Compound	System	Method	Remark	Surface stress along the 5.07 Å cell edge (tensile positive) [N/m]	Surface stress perpendicular to the 5.07 Å cell edge (tensile positive) [N/m]	Magnitude of the shear component of the surface stress along the 5.07 Å axis [N/m]
slab model of the orthorhombic Pca21 HfO2 (011) surface (free-standing, 8 cation layers)	polar axis c, at -3% biaxial strain, with 1 × (OH⁻ added on the positive face and H⁺ added on the negative face) per 35 Å² cell	r2SCAN+rVV10	not checked against measurements; it may have no barrier to the lower form; only metastable	0.04	4.83	0.09